Simulation summary

PBE run on GaInSc₈N₁₀ (space group P-1) finished: directionally averaged hole effective mass (harmonic mean) = 0.480 mₑ
GLLB-SC run on AlGaAsP (space group Pm), -4.5% strain along [010], no Poisson relaxation finished: directionally averaged hole effective mass (harmonic mean) = 0.266 mₑ
rSCAN run on GaInSc₂O₆ (space group P-3m1), (0001) plane strained biaxially by +1.6% finished: directionally averaged hole effective mass (harmonic mean) = 0.725 mₑ
GFN1-xTB (tight binding) run on GeSi₄C₅ (space group P3m1), cell parameters taken from SnSi₄C₅ finished: directionally averaged hole effective mass (harmonic mean) = 0.775 mₑ
PBEsol run on MnPbSe₂ (space group I4₁/amd) (remark: doubtful: the gap is so narrow that the bands may be inverted) finished: directionally averaged hole effective mass (harmonic mean) = 0.262 mₑ
PW91 run on Hf₂GaLiO₆ (space group Pmm2), cell parameters taken from LiInHf₂O₆ (remark: doubtful) finished: directionally averaged hole effective mass (harmonic mean) = 5.334 mₑ
PBE+D3(BJ) run on HgFI (space group P-4m2) (remark: doubtful) finished: directionally averaged hole effective mass (harmonic mean) = 1.155 mₑ
PBEsol run on GaAlIn₂N₄ (space group Cm), (100) plane strained biaxially by +1% finished: directionally averaged hole effective mass (harmonic mean) = 0.268 mₑ, strain energy = 2.464 meV/atom, half-trace of the in-plane stress tensor (compression negative) = 3.109 GPa